Calculated properties

| formula | space group | system | theory | result |
|---|---|---|---|---|
| Ba₂Co₄Cu₂As₅ | I4/mmm | - | PBE | a 3.922 angstrom; unit-cell parameter c 31.46 angstrom |
| MgHgCdS₃ | P3m1 | on the lattice of MgHgZnS3 | PBEsol | ⟨dNN⟩ 2.422 angstrom; average distance from the Cd site to its 4 nearest neighbors 2.457 angstrom |
| IrAuCd₂In₂ | P4/mmm | - | r²SCAN | formation energy per atom -0.2 eV atom⁻¹ |
| V₂TaGe₆ | C222 | - | PBEsol | formation energy per atom -0.3 eV atom⁻¹ |